First-principles data

Crystal, Symmetry, Functional, Average volume per atom [Å³/atom]
InAgSr4, No. 11, DFT-r2SCAN, 38.7
Ba2ZnZrTe5, Cmc21, r2SCAN+rVV10, 33.9
GdMgGa, P-62m, DFT-r2SCAN, 23.0
Y2ErRb3S6, No. 12, r2SCAN+rVV10, 26.8
CoZnCa4Si4O14, No. 81, r2SCAN+U, 12.7
Sc2TiCo5B2, P4/mbm, DFT-r2SCAN, 11.4
Ga2LiRbH8, No. 148, DFT-r2SCAN, 13.8
MnNi6Ga5, Cmmm, DFT-r2SCAN, 12.0
Ga2Pu, No. 191, DFT-r2SCAN, 22.0
AlNi4Sc2Si3, No. 115, DFT-r2SCAN, 13.9
GaAcO3, No. 221, DFT-r2SCAN, 12.3
CaSnS3, P21/c, r2SCAN+rVV10, 25.9
CrCaAs2, No. 166, DFT-r2SCAN, 20.7
LaSc5Ag4, P4/mmm, DFT-r2SCAN, 22.1
Ag2TlCsI4, No. 23, r2SCAN+rVV10, 40.3
IrRh2Co, No. 139, DFT-r2SCAN, 13.3